According to DFT-r2SCAN, Mo5V3 (space group Im-3m, cubic) has an electronic density of states near the Fermi level (within about 0.4 eV) of 0.636 states/eV per atom.
According to BEEF-vdW, Al6Ir2Nb3Ta (space group P3m1, trigonal) has an electronic density of states near the Fermi level (within about 0.4 eV) of 0.561 states/eV per atom and a Ta2IrAl3–Nb2IrAl3 mixing energy (P63/mmc endmembers as reference) of 1.040 meV atom⁻¹.
According to DFT-r2SCAN, selenium incorporated on the tellurium sublattice (Se_Te) (8-fold site) in Ni6SbTe2 (space group I4mm, tetragonal) (1 in every 8 substituted) has an electronic density of states near the Fermi level (within about 0.4 eV) of 0.683 states/eV per atom.
At the HSEsol level, Ga6ZnMg (space group P4/mmm, tetragonal) shows an electronic density of states near the Fermi level (within about 0.4 eV) of 0.331 states/eV per atom.
According to DFT-HSE06, a neutral selenium vacancy (V_Se) (site 3 of 3) in ZnY6Se5 (space group C2/m, monoclinic) (calculated in a cell of 36 atoms) has an electronic density of states near the Fermi level (within about 0.4 eV) of 0.320 states/eV per atom.
At the BEEF-vdW level, Bi3InTe4 (space group I4/mmm, tetragonal) (remark: doubtful) shows an electronic density of states near the Fermi level (within about 0.4 eV) of 0.507 states/eV per atom.
According to AM05, Sn3Si4C3 (space group P1) has an electronic density of states near the Fermi level (within about 0.4 eV) of 0.204 states/eV per atom.
At the DFT-HSE06 level, AuPd8Fe2 (space group C2/m, monoclinic) shows an electronic density of states near the Fermi level (within about 0.4 eV) of 0.410 states/eV per atom, a near-EF spin polarization of -46.87 % and a largest atomic spin magnetic moment of 3.821 μ_B.
At the DFT-r2SCAN level, a neutral oxygen vacancy (V_O) (next to 1 Hf and 2 Ti) in Ti2NbHfO8 (space group C222, orthorhombic) (calculated in a cell of 36 atoms) shows an electronic density of states near the Fermi level (within about 0.4 eV) of 0.362 states/eV per atom, a near-EF spin polarization of 63.54 %, a net spin magnetization integrated over the cell of 2.881 μ_B and a largest atomic spin magnetic moment of 0.368 μ_B.
According to DFT-r2SCAN, a neutral Ru-on-Al antisite (site 1 of 6) in WRuCu2Al6 (space group Amm2) (30-atom cell) has an electronic density of states near the Fermi level (within about 0.4 eV) of 0.427 states/eV per atom.
At the DFT-HSE06 level, the neutral aluminum self-interstitial (Al_i) in Sn2AlY (space group P4/mmm, tetragonal) (calculated in a cell of 32 atoms) shows an electronic density of states near the Fermi level (within about 0.4 eV) of 0.362 states/eV per atom.
According to vdW-DF3-opt1, a neutral bismuth vacancy (V_Bi) (site 1 of 2) in BiInNi2 (space group P-6m2, hexagonal) (calculated in a cell of 36 atoms) has an electronic density of states near the Fermi level (within about 0.4 eV) of 0.693 states/eV per atom.